DFT results

| Formula | Space group | Case | lab value | Method | Remark | Result |
|---|---|---|---|---|---|---|
| rhombohedral Au2Ag3(10-11) surface | R-3m, no. 166 | 9.9 Å thick | - | EAM (force field) | - | γ_surf 1.09 J/m² |
| cubic BaSnO3 | Pm-3m | - | a = 4.1 Å (perovskite) | GGA-PBEsol | - | cell parameter a 4.122 Å |
| cubic MgTi3C | Pm-3m, no. 221 | neutral Mg-on-Ti antisite (Mg_Ti), 40-site supercell | - | OFR2 | - | density of states within about 0.4 eV of the Fermi energy 0.637 states/eV per atom |
| CoNi2 | - | (001) film, thickness of about 10 Å, with substitution of the outermost Ni by Pt | - | GGA-PBEsol | - | mean NN distance 2.441 Å; thickness between the outermost atoms 8.916 Å; separation between a replacement atom and the closest atom in the rest of the thin film 2.458 Å |
| triclinic Pd8SnAs2(100) surface | P-1, no. 2 | 13.4 Å thick | - | rev-vdW-DF2 | doubtful: it includes the strain energy of another functional's geometry | γ_surf 1.35 J/m² |
| HfSnSi2O8 | Cmmm | neutral Hf-on-Sn antisite, 48-atom cell | - | DD-r2SCANH | - | computed width of the largest electronic gap close to EF 5.589 eV; computed occupied-unoccupied gap 5.589 eV |
| monoclinic Sc6Ir3RhCu2 | Cm, no. 8 | - | - | GGA-PBEsol | - | V/N 16.3 Å³ per atom |
| rhombohedral Ba2Pt6BGe | R-3m, no. 166 | Cl atom occupying a B lattice site (Cl_B), 1/4 substitution | - | GGA-PBEsol | - | substitutional energy 2.87 eV |
| triclinic Mg7PTe8 | P1, no. 1 | middle impurity pair | - | r²SCAN | doubtful: a label or description may not fit the structure that was computed | pair interaction energy E_int (negative values indicate attraction) -0.723 eV |
| rhombohedral Ta7V6(10-11) surface | R-3m, no. 166 | 12.9 Å thick | - | r2SCAN+rVV10 | - | computed electronic band gap 0.00 eV |
| Nb2AgF12 | - | O atom occupying a F lattice site (O_F) (site 3 of 6) in a sheet, 1/24 substitution | - | GGA-PBEsol | doubtful | work function Φ 8.18 eV |
| monoclinic Sn4AsSeS2 | P2/m, no. 10 | - | - | HSE | - | density of states within about 0.4 eV of the Fermi energy 0.314 states/eV per atom |
| trigonal ScGa5N6 | P3m1, no. 156 | C atom occupying a N lattice site (C_N) (site 2 of 6), 1/18 substitution | - | r²SCAN | - | computed occupied-unoccupied gap 0.720 eV |
| rhombohedral CoGaB2O6 | R-3, no. 148 | Sn atom occupying a Ga lattice site (Sn_Ga), 1/4 substitution | - | GGA-PBEsol | - | mean dopant-site bond length (CN = 6) 2.061 Å |
| tetragonal BaMgAg(100) surface | I4/mmm, no. 139 | 7.1 Å thick | - | N12 | - | density of states within about 0.2 eV of the Fermi energy 0.700 states/eV per atom |
| rhombohedral ordered Ga0.375Al0.625P0.875As0.125 | R3m, no. 160 | neutral interstitial Ga (Ga_i), 48-site supercell | - | r²SCAN | - | greatest distance moved by any host atom 0.242 Å |
| monoclinic WMo2Al8(100) surface | C2/m, no. 12 | 13.5 Å thick | - | HSE | - | work function Φ 4.01 eV |
| rhombohedral Zr3NbS8 | R-3m, no. 166 | neutral S-site vacancy (V_S) (next to 3 Zr), relative to the pure elements, supercell of 24 atoms | - | r2SCAN+rVV10 | doubtful: it includes the strain energy of another functional's geometry | defect formation energy 4.10 eV |
| CaPt3Si | I4mm | neutral O interstitial, 25-atom cell | - | MVS | - | density of states within about 0.4 eV of the Fermi energy 0.249 states/eV per atom |
| LaScAl2 | P4/mmm | Zn substituting for Al, 25% Zn | - | r²SCAN | - | cell parameter a 3.559 Å; cell parameter along the c axis 7.272 Å; mean dopant-site bond length (CN = 13) 3.235 Å; ΔV/V (per-atom volumes) -1.128 % |
| monoclinic Sc4N2Se3(010) surface | C2/m, no. 12 | 5.5 Å thick | - | PET-OMAD-S (machine-learned potential) | - | γ_surf 1.23 J/m² |
| Mg2GeO4 | I41/amd | - | - | r²SCAN | - | median energy of optical excitations 11.87 eV |
| monoclinic CsLiCuAgBr4 | C2, no. 5 | - | - | r²SCAN | doubtful: two programs disagree under PBEsol | V/N 32.5 Å³ per atom |
| cubic MnRhTe(110) surface | F-43m, no. 216 | 4.3 Å thick | - | PET-OMat-S (machine-learned potential) | - | γ_surf 0.78 J/m² |
| monoclinic SbP5 | Cm, no. 8 | Te atom occupying a P lattice site (Te_P) (site 2 of 5), 1/30 substitution | - | SCAN+rVV10 | doubtful: it includes the strain energy of another functional's geometry | substitutional energy 0.93 eV |
| orthorhombic MoRu2Ni | Imm2, no. 44 | - | - | r2SCAN+rVV10 | - | density of states within about 0.2 eV of the Fermi energy 1.126 states/eV per atom; average band velocity magnitude at EF 3.422 10⁵ m/s |
| Ca2Pd3NiAs4 | P-4m2 | - | - | HSE | - | density of states within about 0.4 eV of the Fermi energy 0.383 states/eV per atom |
| Co2ZrSi2 | I4/mmm | In substituting for Si, 1 in 10 | - | r²SCAN | - | density of states within about 0.4 eV of the Fermi energy 0.526 states/eV per atom |
| tetragonal TiPd14Sn | P4/mmm, no. 123 | neutral Pd-site vacancy (V_Pd) (site 5 of 5), relative to the pure elements, supercell of 32 atoms | - | optPBE-vdW | doubtful: it includes the strain energy of another functional's geometry | defect formation energy 1.05 eV |
| orthorhombic ordered In0.5Al0.5P0.75As0.25 | Cmm2, no. 35 | neutral Al-on-In antisite (Al_In), relative to the pure elements, supercell of 32 atoms | - | HSE | doubtful: it includes the strain energy of another functional's geometry | defect formation energy -0.70 eV |
| rhombohedral MnFe5Ni | R3m, no. 160 | Co atom occupying a Fe lattice site (Co_Fe) (site 4 of 5), x_Co = 20% | - | r²SCAN | - | cell parameter a 2.583 Å; cell parameter along the c axis 43.48 Å; mean dopant-site bond length (CN = 12) 2.542 Å; ΔV/V (per-atom volumes) 0.222 % |
| KNbO3 | R-3 | (10-11) surface, 9.1 Å film | - | r²SCAN | - | E_vac − E_CBM 1.73 eV |